First-principles data

## Sr3TiGe2O9 (P-3m1), evaluated at temperature T = 300 K
r2SCAN results
frequency below which phonons contribute 50% of κ_L: 105 cm^-1
frequency below which phonons contribute 90% of κ_L: 315 cm^-1

## BaLa2WO7 (P21/c), evaluated at temperature T = 300 K
r2SCAN results
frequency below which phonons contribute 50% of κ_L: 41 cm^-1
frequency below which phonons contribute 90% of κ_L: 115 cm^-1

## KCuTe (P63/mmc), evaluated at temperature T = 300 K
r²SCAN+rVV10 results
frequency below which phonons contribute 50% of κ_L: 49 cm^-1
frequency below which phonons contribute 90% of κ_L: 101 cm^-1

## beta-NiB4O7, evaluated at temperature T = 300 K
r²SCAN+U results
frequency below which phonons contribute 50% of κ_L: 112 cm^-1
frequency below which phonons contribute 90% of κ_L: 306 cm^-1

## ordered Mg0.2Zn0.8Te (P3m1), evaluated at temperature T = 300 K
r²SCAN+rVV10 results
frequency below which phonons contribute 50% of κ_L: 33 cm^-1
frequency below which phonons contribute 90% of κ_L: 74 cm^-1

## SrZn2Ti2O7 (Imm2), evaluated at temperature T = 300 K
r2SCAN results
frequency below which phonons contribute 50% of κ_L: 61 cm^-1
frequency below which phonons contribute 90% of κ_L: 210 cm^-1

## Fe(PO4)F (C2/c), at 600 K
r²SCAN+U results
frequency below which phonons contribute 50% of κ_L: 68 cm^-1
frequency below which phonons contribute 90% of κ_L: 284 cm^-1

## Ca6Ni5O15 (P21), at 300 K
r²SCAN+U results
frequency below which phonons contribute 50% of κ_L: 61 cm^-1
frequency below which phonons contribute 90% of κ_L: 156 cm^-1

## La2ZnSe4 (Fd-3m), evaluated at temperature T = 300 K
r²SCAN+rVV10 results
frequency below which phonons contribute 50% of κ_L: 32 cm^-1
frequency below which phonons contribute 90% of κ_L: 83 cm^-1

## NiCr2Se4 (C2/m), evaluated at temperature T = 600 K
r2SCAN results
frequency below which phonons contribute 50% of κ_L: 66 cm^-1
frequency below which phonons contribute 90% of κ_L: 131 cm^-1

## RbNdS2 (R-3m), evaluated at temperature T = 300 K
r²SCAN+rVV10 results
frequency below which phonons contribute 50% of κ_L: 53 cm^-1
frequency below which phonons contribute 90% of κ_L: 107 cm^-1

## Na4Al3Ge3O12Cl sodalite, evaluated at temperature T = 600 K
r2SCAN results
frequency below which phonons contribute 50% of κ_L: 38 cm^-1
frequency below which phonons contribute 90% of κ_L: 100 cm^-1

## CsPd2F5 (Imma), at 300 K
r2SCAN results
frequency below which phonons contribute 50% of κ_L: 36 cm^-1
frequency below which phonons contribute 90% of κ_L: 259 cm^-1

## ordered CaSe0.5S0.5 (R-3m), evaluated at temperature T = 300 K
r2SCAN results
frequency below which phonons contribute 50% of κ_L: 87 cm^-1
frequency below which phonons contribute 90% of κ_L: 172 cm^-1

## Sr2Ti4O9F2 (C2/m), evaluated at temperature T = 300 K
r2SCAN results
frequency below which phonons contribute 50% of κ_L: 75 cm^-1
frequency below which phonons contribute 90% of κ_L: 390 cm^-1

## La3ZnAlS7 (P63), at 300 K
r2SCAN results
frequency below which phonons contribute 50% of κ_L: 36 cm^-1
frequency below which phonons contribute 90% of κ_L: 97 cm^-1

## Ca2Hf3O8 (C2/m), evaluated at temperature T = 300 K
r2SCAN results
frequency below which phonons contribute 50% of κ_L: 53 cm^-1
frequency below which phonons contribute 90% of κ_L: 158 cm^-1

## ScRhF6 (R-3), evaluated at temperature T = 300 K
r2SCAN results
frequency below which phonons contribute 50% of κ_L: 68 cm^-1
frequency below which phonons contribute 90% of κ_L: 259 cm^-1

## LaAuTe2 (Pbcm), evaluated at temperature T = 300 K
r²SCAN+rVV10 results
frequency below which phonons contribute 50% of κ_L: 27 cm^-1
frequency below which phonons contribute 90% of κ_L: 91 cm^-1

## GaAs (P42/mnm), at 600 K
r²SCAN+rVV10 results
frequency below which phonons contribute 50% of κ_L: 56 cm^-1
frequency below which phonons contribute 90% of κ_L: 121 cm^-1

## Li2SiO3 (Cmc21), at 300 K
r2SCAN results
frequency below which phonons contribute 50% of κ_L: 91 cm^-1
frequency below which phonons contribute 90% of κ_L: 260 cm^-1

## Mg3InGaO6 (R3m), at 300 K
r2SCAN results
frequency below which phonons contribute 50% of κ_L: 89 cm^-1
frequency below which phonons contribute 90% of κ_L: 265 cm^-1

## Mg2ZnO3 (Cmc21), evaluated at temperature T = 300 K
r2SCAN results
frequency below which phonons contribute 50% of κ_L: 80 cm^-1
frequency below which phonons contribute 90% of κ_L: 228 cm^-1

## YbClF (P4/nmm), evaluated at temperature T = 300 K
r2SCAN results
frequency below which phonons contribute 50% of κ_L: 48 cm^-1
frequency below which phonons contribute 90% of κ_L: 259 cm^-1

## alpha-Fe2SiO4, evaluated at temperature T = 600 K
r²SCAN+U results
frequency below which phonons contribute 50% of κ_L: 75 cm^-1
frequency below which phonons contribute 90% of κ_L: 277 cm^-1

## IrSbS (Pca21), evaluated at temperature T = 600 K
r2SCAN results
frequency below which phonons contribute 50% of κ_L: 70 cm^-1
frequency below which phonons contribute 90% of κ_L: 114 cm^-1

## Cr2N (P-31m), evaluated at temperature T = 600 K
r2SCAN results
frequency below which phonons contribute 50% of κ_L: 122 cm^-1
frequency below which phonons contribute 90% of κ_L: 212 cm^-1

## ordered Ba0.5Sr0.5Te (P4/mmm), evaluated at temperature T = 300 K
r²SCAN+rVV10 results
frequency below which phonons contribute 50% of κ_L: 51 cm^-1
frequency below which phonons contribute 90% of κ_L: 80 cm^-1

## ordered Cd0.5Zn0.5Te0.5Se0.5 (I212121), evaluated at temperature T = 300 K
r²SCAN+rVV10 results
frequency below which phonons contribute 50% of κ_L: 28 cm^-1
frequency below which phonons contribute 90% of κ_L: 79 cm^-1

## Na5PaS5 (C2/m), at 300 K
r2SCAN results
frequency below which phonons contribute 50% of κ_L: 42 cm^-1
frequency below which phonons contribute 90% of κ_L: 142 cm^-1

## PtGe2 (Pnnm), evaluated at temperature T = 300 K
r2SCAN results
frequency below which phonons contribute 50% of κ_L: 51 cm^-1
frequency below which phonons contribute 90% of κ_L: 108 cm^-1

## aurivilliusite (Hg2OI), evaluated at temperature T = 300 K
r²SCAN+rVV10 results
frequency below which phonons contribute 50% of κ_L: 36 cm^-1
frequency below which phonons contribute 90% of κ_L: 178 cm^-1